Computed values

We ran HSE06 on CuMgZnAlTe4 (I-4) (remark: doubtful: it includes the strain energy of another functional's geometry) and found that its mixing energy relative to CuZn<sub>2</sub>AlTe<sub>4</sub> and CuMg<sub>2</sub>AlTe<sub>4</sub> in the I-42m structure is 2.143 meV/atom.